Formula	Symmetry	Theory	Remark	Result
AgPSe$_{3}$	#12	r²SCAN+rVV10	elastically unstable	single-crystal elastic constant C44 8.3 GPa; single-crystal elastic constant C55 15.5 GPa; single-crystal elastic constant C66 -3.7 GPa; single-crystal elastic constant C15 1.2 GPa; single-crystal elastic constant C25 -1.2 GPa; single-crystal elastic constant C35 11.0 GPa
Ba$_{6}$Ti$_{5}$OS$_{15}$	#20	r2SCAN meta-GGA	-	B/G 1.90; v$_{l}$ 4.62 km/s; v$_{t}$ 2.57 km/s; average sound speed v$_{avg}$ 2.86 km/s; characteristic Debye temperature Θ 297 K; minimal lattice thermal conductivity (k$_{min}$) 0.66 W m-1 K-1